Simulation summary

- orthorhombic AlGaN₂(010)/fcc Rh(100) interface: r2SCAN+rVV10 (remark: this method missed its lab check) electronic permittivity of the film along the normal 4.76
- Pca21 ZrO2(100) on Im-3m Ta(100): r2SCAN+rVV10 (remark: this method missed its lab check) electronic permittivity of the film along the normal 4.91
- hexagonal BN(0001)/fcc Ag(111) interface: r2SCAN+rVV10 (remark: this method missed its lab check) electronic permittivity of the film along the normal 2.72
- cubic C(111)/hexagonal WN(0001) interface: r2SCAN+rVV10 (remark: this method missed its lab check) electronic permittivity of the film along the normal 5.93
- cubic SrF₂(111)/monolayer ZrS₂ interface: r2SCAN+rVV10 (remark: this method missed its lab check) electronic permittivity of the film along the normal 2.18
- orthorhombic SrHfO₃(101)/hexagonal Ru(101̄0) interface: r2SCAN+rVV10 (remark: this method missed its lab check) electronic permittivity of the film along the normal 4.12
- fluorite CaF₂(110)/cubic Ir(110) interface: r2SCAN+rVV10 (remark: this method missed its lab check) electronic permittivity of the film along the normal 2.21
- trigonal Mg(OH)₂(0001)/fcc Rh(111) interface: r2SCAN+rVV10 (remark: this method missed its lab check) electronic permittivity of the film along the normal 2.55